Computed values

Within r²SCAN+rVV10, the (1 0 3) surface plane of CdAl2S4 (cadmium aluminum sulfide) (space group I-42m) is found to have a valence band maximum below the vacuum level of 6.80 eV. a CaSnTe2(1 0 0) slab (space group I41/amd) was studied in r²SCAN+rVV10, where its γ_surf equals 0.35 J m-2. Ge13Si4 (space group P3m1) (spin polarization neglected) was studied in r2SCAN, where its calculated band gap equals 0.00 eV. Within r²SCAN+rVV10, Na2CdTe2 (space group Ibam) is found to have a net magnetic moment μ of 0.00 μB per atom. a Th2Pt2PbSn(1 1 0) slab (space group P-4m2) was studied in r²SCAN+rVV10, where its ionisation potential from a semi-local functional equals 4.25 eV and its semilocal electron affinity χ = E_vac − EC equals 3.74 eV. Within r²SCAN+rVV10, ZnInAlSnN4 (space group P21) is found to have an incompressibility of 165 GPa. LaRu2Ge2 (space group I4/mmm) was studied in PBEsol, where its net magnetic moment μ equals 0.00 μB per atom. The (30-31) surface of RuB (space group P-6m2) was studied in r2SCAN, where its γ_surf equals 3.11 J m-2. MnGeO4 (space group Pbcn) was studied in HSE06, where its calculated direct gap Eg^dir equals 3.70 eV and its calculated band gap including spin-orbit coupling equals 3.67 eV. Within r²SCAN+U, Ni7Ga2O10 (space group Cm) is found to have a crystallographic density Dx of 6.50 g/cm3 and an E_compound − E_competing phases of 38 meV/atom. GdSc15O24 (space group Pm) was studied in HSE06, where its calculated band gap equals 5.81 eV. CaBe8N6 (space group C2/m) was studied in a learned potential, harmonic, on a structure that the potential relaxed and DFT didn't, where its lowest Γ-point optical phonon frequency from a machine-learned potential (negative if imaginary) equals 158 cm⁻¹, its ω_max(Γ) (MLIP, no LO-TO splitting) equals 1079 cm⁻¹, its MLIP-predicted frequency of the softest cell-doubling mode (negative for an unstable mode) equals 102 cm⁻¹, its most negative phonon frequency (MLIP, 0 if no imaginary modes) equals 0 cm⁻¹, its maximum phonon frequency (machine-learning potential) equals 1134 cm⁻¹ and its average phonon frequency from a machine-learning interatomic potential equals 588 cm⁻¹.